Computed values

We ran r2SCAN on ZrFe3Si2 (P6/mmm) and found that its density is 6.44 g/cm³, its energy above competing phases is 4 meV/atom, its cohesive energy is 5.32 eV/atom and its states at Fermi level is 0.44 per eV per atom. When Fe4C (P312) is calculated with r2SCAN, the formation energy is 0.2 eV/atom.